compound & system & method & average distance between the defect N atom and 3 neighboring W atoms [Å] & average distance between the defect P atom and 3 neighboring W atoms [Å] \\
\hline
2H-tungsten diselenide & substitutional P on the Se site complexed with substitutional N on the Se site, 2H polytype, at the measured lattice, charge 0, C1 symmetry & RPBE & 2.009 & 2.428 \\